We ran DFT (r2SCAN) on Sr₂Cd₁₇ (R3̄m) and found that its density is 7.81 g/cm³, its energy above competing phases is 5 meV/atom, its cohesive energy is 1.33 eV/atom and its states at Fermi level is 0.36 per eV per atom.
We ran AMSET without the carriers' screening of phonons (r²SCAN's bands fitted to HSE06's, with spin-orbit coupling) on Ga₂GeS (I4̄2d) (temperature: 900, bands: hse06, carriers: holes, doping: 19) and found that its mobility of holes at 900 K by AMSET is 12 cm²/(V s), its mobility of holes at 900 K by AMSET along the second-best axis is 12 cm²/(V s), its share of polar phonons in the pure crystal's scattering of holes at 900 K is 88 %, its rate at which polar phonons scatter holes in the pure crystal at 900 K is 129.9 per ps, its mobility with 10¹⁹ holes per cm³ at 900 K by AMSET is 10 cm²/(V s) and its conductivity with 10¹⁹ holes per cm³ at 900 K by AMSET is 17 S/cm.
When the (30-32) surface of Zr3RhIr2In3 (P-62m) is calculated with DFT (r2SCAN), the work function is 4.12 eV.
We ran DFT (r2SCAN) on Cu3Rh4O8 (R-3m) (remark: the magnetic order is undecided) and found that its net moment is 0.07 μB/atom.
When the (0001) surface plane of TiMo₂C₂ (P3̄m1) is calculated with DFT (r2SCAN), the work function is 4.71 eV.
When LiGaAl₂GeAs₄ (R3m) is calculated with hybrid DFT (HSE06), the theoretical band gap is 1.23 eV.
When Cu2O3 (R-3c) is calculated with r²SCAN+U, the free path beyond which half of the heat is carried at 300 K by the Boltzmann equation in r2SCAN+U is 95.6 nm and the share of the heat-carrying phonons' scattering that is by four-phonon collisions at 300 K by the Boltzmann equation in r2SCAN+U is 2.6 %.
When LiAgIn₂Te₄ (Pc) is calculated with DFT (r2SCAN), the lattice thermal conductivity along a at 300 K by the Boltzmann equation in r2SCAN is 1.82 W/(m K), the lattice thermal conductivity along b at 300 K by the Boltzmann equation in r2SCAN is 1.74 W/(m K), the lattice thermal conductivity along c at 300 K by the Boltzmann equation in r2SCAN is 1.92 W/(m K), the free path beyond which half of the heat is carried at 300 K by the Boltzmann equation in r2SCAN is 118.1 nm, the mean lattice thermal conductivity with one isotope of each element at 300 K by the Boltzmann equation in r2SCAN is 1.84 W/(m K) and the share of the heat-carrying phonons' scattering that is by four-phonon collisions in r2SCAN at 300 K is 27 %.
When CuTaS₂ (R3m) is calculated with DFT (r2SCAN), the density is 7.87 g/cm³ and the cohesive energy is 5.27 eV/atom.
When Cr4Ti5GeO18 (P1) is calculated with derived from displacements and Berry phases for the dielectric response (r²SCAN+U), the lowest polar vibration is 129 cm⁻¹.
When Ni2(SeO3)ClF (P212121) is calculated with DFT (r2SCAN), the energy of formation is -1.21 eV/atom.
When NdOF (Pnma) is calculated with hybrid DFT (HSE06) (remark: 4f levels left out), the theoretical band gap is 6.58 eV.
When LiScSb4O8 (P-4b2) is calculated with r²SCAN+rVV10, the volume is 15.4 Å³/atom.
When 1T-HfSe2 (P-3m1) (carriers: holes) is calculated with full matrix elements in PBEsol, on HSE06's bands, the hole mobility from full matrix elements is 110 cm²/(V s).
When MgGa2GeSb4 (I-4) is calculated with r²SCAN+rVV10, the volume is 29.8 Å³/atom.
When AgScTe2 (P3m1) (temperature: 300) is calculated with Boltzmann equation in r²SCAN, the mean width of the phonons, as a share of their frequency, at 300 K by the Boltzmann equation in r2SCAN is 12.82 %.
When Pt₄AsTe₂ (R3m) is calculated with DFT (PBEsol), the phonon-limited resistivity at 300 K along the best direction, with spin-orbit coupling is 20.37 μΩ cm, the ratio of the highest to the lowest resistivity by direction, with spin-orbit coupling is 10.26, the phonon-limited resistivity at 77 K by Ziman's formula, with spin-orbit coupling is 6.03 μΩ cm, the rise of the phonon-limited resistivity with temperature at 300 K, with spin-orbit coupling is 0.345 % per K, the Drude lifetime of the electrons at 300 K, with spin-orbit coupling is 9.7 fs and the plasma energy in PBEsol, with spin-orbit coupling is 4.16 eV.
We ran DFT (r2SCAN) on Cu3H2 (R-3c) and found that its volume is 8.0 Å³/atom.
When Cr₅O₁₂ (P2₁3) is calculated with r²SCAN+U, the net moment is 0.00 μB/atom.
We ran DFT (r2SCAN) on Pt₂AlSi₃ (P4̄m2) and found that its width of the hyperbolic range of photon energy is 0.00 eV, its chroma C* is 8, its lightness L* is 66, its redness a* is 8, its yellowness b* is 3 and its least plasma energy over polarisations is 5.54 eV.
When HfMo6S8 (P1) is calculated with DFT (r2SCAN), the shear modulus is 46 GPa and the Young's modulus is 120 GPa.
When GaAsO₄ (Cmmm) (temperature: 300) is calculated with Boltzmann equation in r²SCAN, the mean lattice thermal conductivity at 300 K by the Boltzmann equation in r2SCAN is 30.52 W/(m K), the lattice thermal conductivity in its worst direction at 300 K by the Boltzmann equation in r2SCAN is 13.54 W/(m K), the ratio of the best direction's lattice thermal conductivity to the worst's at 300 K by the Boltzmann equation in r2SCAN is 3.05, the mean width of the phonons, as a share of their frequency, at 300 K by the Boltzmann equation in r2SCAN is 1.13 % and the share of the lattice thermal conductivity that is tunnelling between modes at 300 K by the Boltzmann equation in r2SCAN is 0.90 %.
When LiInGeO₄ (Pnma) is calculated with hybrid DFT (HSE06), the volume is 11.7 Å³/atom.
When Fe₂Co (I4/mmm) is calculated with DFT (r2SCAN), the density is 8.22 g/cm³, the energy above competing phases is -1 meV/atom, the cohesive energy is 4.84 eV/atom and the states at Fermi level is 0.30 per eV per atom.